Relaxed structures from a DFT study of these cases:
- an O vacancy with 2 N in place of 2 O beside it near the interface of amorphous Al2O3 on β-Ga2O3(-201)
- an O vacancy near the interface of amorphous Al2O3 on β-Ga2O3(-201)

They can include metastable forms and reference structures, such as a clean host or a free molecule. Learned potentials proposed many of the starting structures, and made any amorphous part.

A periodic cell (Al48Ga60N2O159, charge +4), relaxed in r2SCAN:
269
Lattice="10.5862 0 0 0.3246 10.5813 0 0 0 25.3893" pbc="T T T"
Al 0.482 9.924 0.036
Ga 5.98 8.673 0.117
Ga 3.696 6.65 0.232
Ga 7.849 0.135 0.438
Ga 9.901 2.243 0.369
Ga 1.724 4.232 0.414
O 3.406 4.846 0.815
O 5.462 6.937 0.777
O 7.617 9.06 1.021
O 1.018 2.668 1.056
O 0.436 5.51 1.06
O 4.778 9.951 1.092
O 9.606 0.464 1.186
O 6.209 4.015 1.19
O 8.41 6.123 1.161
O 6.675 1.428 1.28
O 3.883 1.894 1.266
O 2.617 7.685 1.277
O 10.496 8.483 1.31
O 1.862 10.42 1.314
O 8.791 3.368 1.389
Ga 6.456 5.874 2.023
Ga 4.343 3.753 2.102
Ga 2.086 1.594 2.235
Ga 1.046 7.167 2.233
Ga 8.7 8.008 2.184
Ga 3.217 9.265 2.167
Ga 5.073 0.784 2.442
Ga 7.276 2.885 2.522
Ga 9.379 4.93 2.472
Ga 10.851 10.095 2.634
O 4.945 5.3 3.139
O 2.768 3.198 3.176
O 7.13 7.343 3.155
O 3.325 0.36 3.305
O 9.901 6.692 3.258
O 5.513 2.507 3.352
O 7.678 4.619 3.37
O 2.067 6.025 3.44
O 4.287 8.181 3.422
O 1.495 8.813 3.409
O 0.64 1.062 3.493
O 9.268 9.426 3.465
O 6.461 10.243 3.521
O 8.332 1.752 3.626
O 10.512 3.911 3.571
Ga 3.782 6.486 3.943
Ga 5.992 8.518 4.001
Ga 1.653 4.346 4.058
Ga 7.803 0.081 4.157
Ga 10.02 2.243 4.158
Ga 9.754 6.854 5.117
Ga 3.192 0.495 5.151
Ga 5.38 2.624 5.2
Ga 7.564 4.739 5.207
Ga 1.38 8.927 5.239
O 4.884 0.944 5.749
O 7.066 3.066 5.793
O 9.256 5.193 5.767
O 0.83 7.267 5.78
O 3.051 9.422 5.786
O 4.215 3.815 5.937
O 1.475 4.462 5.938
O 3.659 6.589 5.864
O 5.862 8.691 5.898
O 7.689 0.238 6.01
O 2.059 1.683 5.975
O 9.865 2.355 6.017
O 6.412 5.931 5.952
O 8.617 8.022 5.966
O 10.799 10.135 6.007
Ga 2.674 3.225 6.947
Ga 4.839 5.36 6.907
Ga 1.897 6.201 6.938
Ga 7.045 7.466 6.929
Ga 4.1 8.323 6.923
Ga 0.507 1.104 6.977
Ga 8.106 1.989 7.019
Ga 10.29 4.107 6.979
Ga 9.232 9.561 6.97
Ga 6.252 10.457 6.963
O 9.304 0.732 8.048
O 0.906 2.861 8.001
O 3.092 4.994 7.97
O 5.277 7.101 7.966
O 2.538 7.733 7.981
O 7.461 9.202 7.99
O 4.727 9.852 8.006
O 6.555 1.406 8.051
O 8.742 3.525 8.056
O 0.354 5.609 8.052
O 3.691 2.181 8.227
O 5.849 4.31 8.215
O 1.521 0.063 8.268
O 8.05 6.424 8.251
O 10.246 8.529 8.272
Ga 3.244 0.479 8.733
Ga 7.55 4.731 8.719
Ga 9.768 6.83 8.73
Ga 1.391 8.933 8.731
Ga 5.383 2.622 8.75
Ga 0.779 2.966 9.831
Ga 2.942 5.128 9.807
Ga 5.133 7.232 9.8
Ga 7.325 9.336 9.813
Ga 9.198 0.813 9.882
O 2.445 3.468 10.428
O 4.614 5.585 10.439
O 0.267 1.324 10.496
O 6.817 7.684 10.458
O 8.985 9.734 10.537
O 3.125 0.63 10.627
O 5.279 2.738 10.638
O 7.425 4.82 10.621
O 3.982 8.415 10.604
O 1.254 9.068 10.624
O 6.177 10.52 10.627
O 1.793 6.303 10.674
O 9.642 6.945 10.651
O 8.101 1.976 10.82
O 10.203 4.057 10.783
Ga 7.822 6.531 11.548
Ga 1.391 0.249 11.592
Ga 6.437 1.459 11.632
Ga 3.518 2.393 11.621
Ga 0.253 5.668 11.605
Ga 2.454 7.844 11.637
Ga 10.149 8.648 11.587
Ga 4.626 9.934 11.598
Ga 8.556 3.62 11.659
Ga 5.62 4.495 11.652
O 1.946 1.807 12.626
O 10.716 10.255 12.638
O 4.747 1.151 12.717
O 6.831 3.245 12.704
O 4.091 3.926 12.676
O 9.047 5.402 12.672
O 6.302 6.006 12.687
O 2.881 9.607 12.652
O 0.67 7.604 12.809
O 5.636 8.826 12.834
O 7.442 0.295 12.908
O 1.249 4.702 12.904
O 8.572 7.9 12.945
O 3.413 6.845 12.961
Ga 0.857 3.003 13.413
Ga 2.943 5.144 13.439
Ga 7.302 9.171 13.417
Ga 9.125 0.504 13.508
N 9.434 3.041 13.529
Ga 5.123 7.183 13.473
Al 9.117 6.402 14.111
Al 2.831 9.773 14.414
Al 4.737 1.172 14.499
Al 6.803 3.316 14.451
N 8.885 3.229 14.645
Al 0.651 7.801 14.637
O 4.49 10.135 14.934
O 10.664 6.176 15
O 1.399 0.358 15.084
O 6.361 1.716 15.084
O 5.753 4.501 15.244
O 2.207 8.333 15.222
O 8.946 0.854 15.255
O 3.705 2.346 15.342
O 1.067 2.992 15.266
O 2.928 5.129 15.264
O 5.278 7.316 15.34
O 7.236 9.346 15.277
O 7.938 6.653 15.369
O 9.926 8.803 15.463
Al 2.14 1.697 15.914
Al 6.379 6.048 15.997
Al 7.132 0.395 16.068
Al 4.074 3.955 16.132
Al 10.173 2.894 16.2
Al 5.46 8.972 16.209
Al 1.421 5.287 16.436
Al 8.392 8.161 16.437
Al 10.301 10.39 16.388
O 5.582 0.074 17.026
Al 2.282 8.416 17.05
O 10.531 1.466 17.188
O 10.514 4.324 17.168
O 1.438 6.876 17.317
O 3.908 9.082 17.297
O 8.613 10.41 17.338
O 2.596 4.223 17.41
O 6.72 8.082 17.379
O 2.604 1.104 17.544
O 6.845 5.343 17.536
O 0.99 9.611 17.459
O 5.01 3.622 17.69
O 9.298 7.221 17.714
Al 4.071 0.149 17.938
Al 1.052 0.581 18.315
Al 8.244 5.977 18.404
Al 6.652 3.782 18.633
Al 3.707 4.178 18.75
Al 0.31 7.44 18.747
Al 10.239 4.137 18.933
O 8.48 4.24 18.919
Al 7.744 0.511 18.961
O 6.654 1.94 18.962
Al 6.6 8.254 19.171
O 2.056 7.984 19.549
O 4.014 5.657 19.618
O 10.674 5.771 19.569
O 4.398 0.478 19.663
O 4.889 8.364 19.723
O 0.487 2.876 19.81
O 7.506 6.811 19.76
O 7.503 9.62 19.778
O 9.132 0.709 19.933
O 10.267 8.618 19.929
O 1.166 0.215 19.957
O 3.462 2.942 19.992
Al 5.185 2.11 20.181
Al 3.522 7.25 20.156
O 5.862 3.94 20.278
Al 1.928 3.061 20.839
Al 4.414 9.741 20.805
Al 1.208 9.149 20.857
Al 9.054 9.596 20.946
Al 10.52 1.279 20.953
Al 5.05 5.351 21.186
Al 0.323 5.815 21.337
Al 8.003 6.507 21.448
O 1.676 4.661 21.651
O 2.914 9.414 21.741
O 9.238 5.225 21.838
O 4.09 6.855 21.798
O 5.533 1.653 21.896
O 10.611 10.238 21.935
O 1.553 1.821 21.965
O 6.395 6.224 22.045
O 0.933 7.327 21.976
O 8.663 8.037 21.966
O 5.548 9.381 22.084
O 9.498 2.217 22.243
O 8.157 10.58 22.319
O 4.349 4.298 22.511
Al 6.179 0.131 22.742
Al 5.491 7.66 22.83
Al 8.898 3.728 22.928
Al 5.585 3.106 22.96
Al 2.73 4.763 23.111
Al 9.266 0.658 23.256
O 7.179 3.701 23.486
Al 3.115 9.414 23.557
Al 1.754 1.727 23.696
Al 1.022 7.36 23.724
Al 8.646 8.274 23.728
O 6.925 7.947 23.981
O 3.08 0.537 24.082
O 2.157 3.416 24.115
O 2.272 6.128 24.166
O 9.906 7.026 24.233
O 4.29 8.176 24.174
O 1.542 8.95 24.251
O 0.25 1.03 24.363
O 9.772 4.142 24.413
O 9.425 9.727 24.411
O 5.274 2.407 24.51
O 6.211 10.517 24.484
O 8.272 1.667 24.678
Al 4.485 0.919 25.199
Al 6.868 2.853 25.245
Al 9.616 5.653 25.304

A periodic cell (Al48Ga60N2O159, charge +3, net moment 1 μB), relaxed in r2SCAN:
269
Lattice="10.5862 0 0 0.3246 10.5813 0 0 0 25.3893" pbc="T T T"
Al 0.471 9.92 0.048
Ga 5.963 8.681 0.118
Ga 3.685 6.659 0.246
Ga 9.885 2.251 0.381
Ga 1.713 4.235 0.425
Ga 7.84 0.145 0.467
O 3.401 4.853 0.79
O 5.457 6.943 0.769
O 1.01 2.663 1.04
O 0.43 5.514 1.046
O 7.616 9.054 0.994
O 4.761 9.958 1.098
O 9.597 0.471 1.182
O 6.191 4.023 1.191
O 8.401 6.128 1.16
O 6.66 1.437 1.278
O 3.871 1.904 1.271
O 2.601 7.704 1.267
O 10.49 8.492 1.303
O 1.85 10.428 1.312
O 8.765 3.385 1.373
Ga 6.444 5.888 2.04
Ga 4.332 3.77 2.112
Ga 2.076 1.609 2.247
Ga 1.039 7.185 2.249
Ga 8.691 8.02 2.194
Ga 3.203 9.275 2.189
Ga 5.054 0.799 2.468
Ga 7.261 2.902 2.538
Ga 9.361 4.952 2.49
Ga 10.845 10.113 2.647
O 4.925 5.322 3.131
O 7.115 7.365 3.147
O 2.748 3.227 3.158
O 3.31 0.379 3.315
O 9.894 6.715 3.257
O 5.498 2.526 3.357
O 7.661 4.64 3.373
O 2.071 6.035 3.422
O 4.287 8.185 3.413
O 1.491 8.833 3.412
O 9.252 9.45 3.445
O 0.626 1.087 3.481
O 10.514 3.92 3.542
O 6.464 10.247 3.502
O 8.334 1.76 3.604
Ga 3.774 6.503 3.979
Ga 5.983 8.533 4.027
Ga 1.643 4.37 4.075
Ga 7.795 0.099 4.173
Ga 10.012 2.266 4.171
Ga 9.75 6.886 5.136
Ga 3.188 0.523 5.177
Ga 5.373 2.653 5.222
Ga 7.555 4.775 5.23
Ga 1.377 8.956 5.259
O 4.894 0.959 5.727
O 9.264 5.209 5.732
O 0.843 7.281 5.749
O 7.074 3.085 5.764
O 3.06 9.435 5.767
O 4.215 3.851 5.945
O 1.48 4.493 5.939
O 6.397 5.971 5.943
O 3.655 6.614 5.877
O 8.601 8.061 5.945
O 5.854 8.716 5.905
O 7.683 0.267 6.009
O 2.052 1.722 5.969
O 9.866 2.398 6.012
O 10.788 10.177 5.98
Ga 4.844 5.391 6.947
Ga 0.5 1.139 6.991
Ga 8.103 2.033 7.029
Ga 2.67 3.261 6.972
Ga 10.283 4.149 6.996
Ga 1.891 6.239 6.967
Ga 7.045 7.495 6.955
Ga 4.091 8.358 6.955
Ga 9.229 9.594 6.983
Ga 6.25 10.488 6.985
O 9.315 0.784 8.019
O 6.548 1.447 8.033
O 0.913 2.905 8.003
O 8.732 3.573 8.042
O 3.099 5.029 7.99
O 0.345 5.657 8.027
O 5.27 7.131 7.98
O 2.519 7.785 7.976
O 7.455 9.232 7.989
O 4.712 9.897 8
O 3.707 2.201 8.213
O 5.881 4.334 8.222
O 8.068 6.433 8.224
O 10.26 8.542 8.225
O 1.524 0.086 8.251
Ga 3.233 0.516 8.767
Ga 5.388 2.656 8.78
Ga 7.568 4.767 8.807
Ga 9.767 6.863 8.773
Ga 1.373 8.971 8.775
Ga 0.796 3.043 9.848
Ga 2.978 5.158 9.85
Ga 5.16 7.26 9.836
Ga 7.341 9.363 9.837
Ga 9.2 0.906 9.865
O 2.484 3.485 10.425
O 6.844 7.697 10.442
O 9.018 9.816 10.439
O 0.277 1.393 10.479
O 4.66 5.601 10.453
O 3.113 0.658 10.641
O 5.284 2.766 10.65
O 9.667 6.995 10.643
O 3.994 8.448 10.618
O 1.236 9.115 10.648
O 6.189 10.563 10.629
O 8.098 2.088 10.748
O 10.238 4.177 10.738
O 7.473 4.879 10.686
O 1.827 6.349 10.664
Ga 1.339 0.289 11.633
Ga 6.469 1.525 11.63
Ga 2.45 7.882 11.648
Ga 4.629 9.985 11.608
Ga 3.521 2.416 11.662
Ga 8.651 3.672 11.716
Ga 5.68 4.527 11.697
Ga 0.264 5.78 11.653
Ga 7.889 6.633 11.676
Ga 10.08 8.76 11.658
O 4.727 1.162 12.732
O 1.943 1.834 12.654
O 6.839 3.264 12.724
O 4.119 3.954 12.681
O 9.127 5.489 12.739
O 6.335 6.049 12.718
O 8.544 8.156 12.678
O 2.858 9.629 12.663
O 10.661 10.356 12.655
O 0.679 7.576 12.778
O 7.462 0.458 12.904
O 1.294 4.74 12.9
O 5.648 8.91 12.856
O 3.446 6.874 12.971
Ga 7.354 9.325 13.335
Ga 9.165 0.95 13.403
N 9.464 2.86 13.395
Ga 0.804 3.05 13.371
Ga 5.163 7.245 13.447
Ga 2.984 5.166 13.458
Al 2.792 9.718 14.416
Al 4.74 1.135 14.511
Al 6.927 3.251 14.482
Al 9.235 5.419 14.511
Al 0.563 7.64 14.568
N 8.871 3.524 14.717
O 4.453 10.101 14.959
O 6.372 1.661 15.107
O 0.238 5.967 15.112
O 1.324 0.24 15.191
O 1.033 2.951 15.242
O 2.146 8.239 15.153
O 7.291 9.296 15.233
O 9.008 0.831 15.255
O 5.785 4.4 15.263
O 2.996 5.071 15.289
O 5.355 7.274 15.321
O 3.673 2.263 15.377
O 8.051 6.448 15.382
O 9.97 8.694 15.458
Al 6.411 5.957 15.946
Al 7.251 0.349 16.014
Al 2.067 1.671 15.961
Al 10.065 2.782 16.1
Al 4.118 3.867 16.106
Al 5.531 8.925 16.168
Al 10.475 10.332 16.198
Al 8.458 8.043 16.317
Al 1.434 5.158 16.404
Al 2.321 8.305 16.934
O 5.963 10.571 17.038
O 0.055 1.396 17.151
O 10.473 4.201 17.163
O 6.799 8.03 17.346
O 3.933 8.978 17.266
O 8.66 10.419 17.343
O 2.565 4.084 17.403
O 1.545 6.762 17.35
O 1.002 9.448 17.485
O 2.626 0.991 17.551
O 6.812 5.32 17.552
O 5.006 3.563 17.715
O 9.349 7.167 17.698
Al 4.101 0.06 17.896
Al 1.078 0.449 18.277
Al 8.231 5.964 18.378
Al 6.643 3.765 18.64
Al 3.676 4.121 18.729
Al 0.377 7.385 18.655
Al 7.7 0.453 18.888
Al 10.215 4.1 18.906
O 6.663 1.916 19.001
O 8.457 4.242 18.953
Al 6.602 8.23 19.117
O 4.395 0.436 19.641
O 3.976 5.609 19.606
O 10.672 5.76 19.56
O 1.99 7.94 19.639
O 7.522 6.814 19.747
O 4.88 8.326 19.701
O 7.464 9.601 19.789
O 1.094 0.168 19.95
O 0.432 2.865 19.863
O 10.199 8.636 19.928
O 9.079 0.634 19.959
O 3.438 2.912 20.008
Al 3.507 7.211 20.122
Al 5.166 2.078 20.167
O 5.847 3.916 20.295
Al 1.904 3.054 20.845
Al 4.415 9.707 20.784
Al 1.221 9.141 20.923
Al 10.517 1.272 20.958
Al 8.95 9.633 21.003
Al 5.027 5.326 21.173
Al 0.31 5.798 21.321
Al 7.983 6.497 21.431
O 1.662 4.66 21.657
O 9.224 5.228 21.838
O 4.068 6.844 21.776
O 2.911 9.426 21.753
O 5.493 1.637 21.898
O 10.574 10.225 21.943
O 1.532 1.803 21.969
O 6.375 6.218 22.025
O 0.854 7.353 21.961
O 8.646 8.043 21.957
O 5.538 9.362 22.075
O 9.462 2.2 22.226
O 7.79 0.014 22.346
O 4.333 4.297 22.519
Al 6.127 0.13 22.754
Al 5.469 7.645 22.819
Al 8.876 3.726 22.919
Al 5.567 3.097 22.954
Al 2.716 4.763 23.116
Al 9.244 0.661 23.281
O 7.162 3.695 23.477
Al 3.108 9.416 23.571
Al 1.739 1.727 23.706
Al 0.991 7.363 23.724
Al 8.63 8.264 23.747
O 6.909 7.937 23.966
O 3.064 0.538 24.093
O 2.14 3.417 24.113
O 2.244 6.14 24.139
O 9.881 7.015 24.23
O 4.275 8.167 24.165
O 1.522 8.952 24.238
O 0.23 1.032 24.357
O 9.756 4.136 24.398
O 9.415 9.721 24.407
O 5.266 2.396 24.507
O 6.17 10.501 24.486
O 8.255 1.661 24.678
Al 4.468 0.919 25.219
Al 6.852 2.855 25.257
Al 9.601 5.638 25.31

A periodic cell (Al48Ga60N2O159, charge +1, net moment 1 μB), relaxed in r2SCAN:
269
Lattice="10.5862 0 0 0.3246 10.5813 0 0 0 25.3893" pbc="T T T"
Al 0.481 9.912 0.037
Ga 5.973 8.67 0.11
Ga 3.692 6.645 0.236
Ga 7.849 0.135 0.444
Ga 9.892 2.24 0.366
Ga 1.723 4.228 0.416
O 3.41 4.838 0.796
O 5.462 6.932 0.763
O 1.015 2.657 1.034
O 0.439 5.509 1.041
O 7.619 9.053 0.998
O 4.773 9.949 1.082
O 9.604 0.464 1.177
O 6.203 4.013 1.179
O 8.407 6.122 1.153
O 6.669 1.428 1.267
O 3.878 1.89 1.256
O 2.61 7.692 1.262
O 10.498 8.487 1.299
O 1.859 10.42 1.304
O 8.778 3.374 1.371
Ga 6.451 5.879 2.033
Ga 4.34 3.758 2.108
Ga 2.083 1.598 2.236
Ga 1.047 7.176 2.243
Ga 8.696 8.013 2.187
Ga 3.211 9.265 2.179
Ga 5.063 0.789 2.454
Ga 7.27 2.893 2.527
Ga 9.369 4.942 2.483
Ga 10.85 10.104 2.638
O 4.935 5.31 3.128
O 7.122 7.356 3.142
O 2.757 3.211 3.154
O 9.9 6.708 3.249
O 3.318 0.368 3.304
O 5.505 2.518 3.347
O 7.667 4.632 3.364
O 2.078 6.026 3.418
O 4.293 8.178 3.405
O 1.497 8.825 3.405
O 9.259 9.441 3.443
O 0.633 1.078 3.475
O 10.522 3.913 3.541
O 6.467 10.241 3.498
O 8.339 1.752 3.601
Ga 3.783 6.493 3.976
Ga 5.989 8.524 4.026
Ga 1.653 4.359 4.074
Ga 7.799 0.09 4.171
Ga 10.019 2.257 4.169
Ga 9.747 6.886 5.13
Ga 3.186 0.524 5.167
Ga 5.371 2.652 5.213
Ga 7.553 4.775 5.222
Ga 1.375 8.956 5.253
O 4.891 0.959 5.724
O 9.262 5.209 5.731
O 0.84 7.281 5.748
O 7.072 3.085 5.762
O 3.057 9.437 5.764
O 4.212 3.851 5.941
O 1.478 4.492 5.939
O 6.395 5.972 5.941
O 3.653 6.615 5.877
O 8.598 8.062 5.945
O 5.851 8.717 5.905
O 7.68 0.267 6.007
O 2.05 1.721 5.965
O 9.864 2.397 6.01
O 10.785 10.177 5.978
Ga 4.842 5.391 6.945
Ga 0.497 1.138 6.992
Ga 8.1 2.033 7.028
Ga 2.668 3.26 6.972
Ga 10.281 4.149 6.995
Ga 1.889 6.24 6.966
Ga 7.042 7.495 6.956
Ga 4.088 8.359 6.953
Ga 9.226 9.594 6.984
Ga 6.246 10.488 6.984
O 9.311 0.784 8.021
O 6.545 1.447 8.036
O 0.91 2.905 8.004
O 8.73 3.572 8.046
O 3.096 5.029 7.991
O 0.343 5.657 8.031
O 5.268 7.131 7.981
O 2.517 7.785 7.979
O 7.451 9.233 7.991
O 4.709 9.896 8.003
O 3.703 2.202 8.217
O 5.877 4.335 8.225
O 8.064 6.435 8.229
O 10.256 8.544 8.23
O 1.519 0.087 8.255
Ga 3.229 0.516 8.774
Ga 5.385 2.657 8.785
Ga 7.565 4.767 8.811
Ga 9.765 6.864 8.779
Ga 1.371 8.971 8.783
Ga 0.785 3.051 9.849
Ga 2.966 5.168 9.85
Ga 5.149 7.269 9.837
Ga 7.329 9.373 9.839
Ga 9.188 0.914 9.867
O 2.473 3.494 10.431
O 6.833 7.705 10.449
O 9.006 9.824 10.447
O 0.266 1.401 10.484
O 4.649 5.61 10.46
O 3.982 8.455 10.627
O 6.176 10.572 10.637
O 3.102 0.665 10.651
O 5.272 2.775 10.659
O 10.228 4.184 10.747
O 7.462 4.887 10.694
O 1.815 6.359 10.674
O 9.657 7.004 10.653
O 1.225 9.123 10.657
O 8.086 2.096 10.756
Ga 1.326 0.297 11.642
Ga 6.457 1.532 11.638
Ga 4.617 9.992 11.617
Ga 3.51 2.426 11.669
Ga 8.639 3.68 11.722
Ga 5.667 4.536 11.703
Ga 0.253 5.79 11.662
Ga 7.877 6.643 11.681
Ga 2.437 7.892 11.659
Ga 10.069 8.769 11.668
O 4.715 1.172 12.744
O 1.931 1.846 12.657
O 6.824 3.273 12.735
O 4.105 3.965 12.693
O 9.115 5.499 12.746
O 6.324 6.058 12.727
O 8.531 8.165 12.688
O 2.845 9.635 12.675
O 10.647 10.366 12.661
O 0.667 7.589 12.796
O 7.449 0.468 12.912
O 1.281 4.75 12.908
O 5.637 8.917 12.863
O 3.432 6.884 12.983
Ga 7.343 9.335 13.348
Ga 9.153 0.96 13.414
N 9.448 2.873 13.404
Ga 0.789 3.059 13.375
Ga 2.969 5.176 13.47
Ga 5.151 7.253 13.455
Al 2.773 9.725 14.431
Al 4.723 1.145 14.523
Al 6.91 3.264 14.492
Al 9.221 5.434 14.516
Al 0.55 7.657 14.59
N 8.854 3.54 14.728
O 4.437 10.109 14.962
O 6.356 1.676 15.118
O 0.22 5.981 15.118
O 1.313 0.268 15.169
O 1.023 2.97 15.244
O 2.13 8.252 15.18
O 7.272 9.306 15.242
O 8.984 0.844 15.26
O 5.768 4.416 15.267
O 2.977 5.09 15.302
O 5.335 7.281 15.33
O 3.657 2.281 15.38
O 8.031 6.459 15.377
O 9.947 8.705 15.47
Al 7.225 0.358 16.032
Al 2.049 1.68 15.957
Al 6.399 5.97 15.958
Al 10.056 2.805 16.102
Al 4.098 3.884 16.114
Al 5.509 8.933 16.177
Al 10.433 10.348 16.23
Al 8.442 8.044 16.33
Al 1.413 5.191 16.43
Al 2.288 8.324 16.978
O 5.937 10.579 17.028
O 10.627 1.425 17.146
O 10.463 4.217 17.164
O 6.781 8.03 17.344
O 3.916 8.989 17.273
O 8.653 10.432 17.343
O 2.556 4.115 17.419
O 1.492 6.787 17.363
O 2.615 1.015 17.548
O 6.816 5.31 17.549
O 1 9.504 17.459
O 4.996 3.574 17.711
O 9.321 7.154 17.695
Al 4.081 0.07 17.899
Al 1.057 0.478 18.285
Al 8.232 5.947 18.386
Al 6.642 3.754 18.636
Al 3.676 4.127 18.737
Al 0.322 7.412 18.719
Al 7.751 0.482 18.92
Al 10.219 4.092 18.91
O 6.649 1.913 18.976
O 8.457 4.224 18.95
Al 6.625 8.236 19.12
O 4.395 0.432 19.64
O 4.002 5.606 19.611
O 10.677 5.731 19.56
O 2.053 7.947 19.599
O 7.513 6.798 19.748
O 4.907 8.323 19.701
O 0.453 2.859 19.846
O 7.5 9.6 19.768
O 1.141 0.186 19.948
O 10.261 8.581 19.925
O 9.104 0.685 19.952
O 3.452 2.908 20.005
Al 3.535 7.211 20.124
Al 5.177 2.067 20.159
O 5.861 3.908 20.297
Al 1.913 3.036 20.838
Al 4.415 9.7 20.78
Al 10.509 1.259 20.933
Al 1.202 9.116 20.851
Al 9.047 9.582 20.924
Al 5.05 5.321 21.176
Al 0.323 5.792 21.317
Al 8.004 6.493 21.431
O 1.675 4.64 21.651
O 2.918 9.407 21.739
O 9.235 5.212 21.835
O 4.096 6.834 21.776
O 5.518 1.623 21.886
O 10.605 10.216 21.932
O 1.55 1.795 21.966
O 6.397 6.203 22.035
O 0.914 7.301 21.983
O 8.655 8.023 21.961
O 5.551 9.354 22.063
O 9.492 2.198 22.242
O 8.15 10.556 22.322
O 4.348 4.285 22.515
Al 6.169 0.107 22.728
Al 5.489 7.641 22.815
Al 5.583 3.082 22.941
Al 8.893 3.714 22.916
Al 2.727 4.748 23.108
Al 9.265 0.638 23.248
O 7.174 3.682 23.47
Al 3.11 9.403 23.547
Al 1.748 1.713 23.696
Al 1.012 7.343 23.725
Al 8.639 8.265 23.721
O 6.918 7.935 23.971
O 3.074 0.524 24.081
O 2.154 3.402 24.11
O 2.268 6.117 24.154
O 9.895 7.016 24.232
O 4.286 8.165 24.154
O 1.536 8.936 24.242
O 0.245 1.015 24.356
O 9.764 4.134 24.4
O 9.426 9.714 24.405
O 5.271 2.392 24.497
O 6.193 10.501 24.467
O 8.266 1.655 24.67
Al 4.481 0.906 25.2
Al 6.86 2.842 25.245
Al 9.61 5.64 25.304
